KSnS3 (P-1) was studied in rev-vdW-DF2 (remark: doubtful: it includes the strain energy of another functional's geometry), where its E_form equals -0.8 eV per atom.
Ta3S2 (I4/mmm, no. 139) was studied in vdW-DF-cx, where its near-Fermi-level density of states (DOS, window half-width ≈ 0.4 eV) equals 0.528 states/eV per atom.
Within r²SCAN+rVV10, Ge2As2S5 (P-3m1, no. 164) (remark: without LO-TO splitting) is found to have a highest Γ-point phonon frequency of 314 1/cm.
B4PAs2Sb (Pmm2) was studied in GGA-PBEsol (remark: doubtful), where its total (electronic + ionic) dielectric constant equals 11.
Hf2Al (P-62m, no. 189) (lattice parameters set to Ti2Al values) was studied in GGA-PBEsol, where its calculated electronic band gap equals 0.0 eV.
Within GGA-PBEsol, K2AcAlSe4 (P2/m) is found to have an effective mass of electrons of 0.18 m_e.
Rb2WOCl5 (I4mm, no. 107) (under uniaxial strain of +1.5% in the [001] direction) was studied in PET-OMat-S (machine-learned potential), where its wavenumber of the lowest-lying optical phonon at the Brillouin zone centre (negative if imaginary) equals -32.43 1/cm.
Within GGA-PBEsol, Li2TlGaS4 (I-4, no. 82) is found to have a wavenumber of the lowest-lying optical phonon at the Brillouin zone centre (negative if imaginary) of 75.17 1/cm, an average ε∞ of 5.842, a n_avg (long-wavelength limit, mean over directions) of 2.417 and an extraordinary minus ordinary refractive index of 0.100.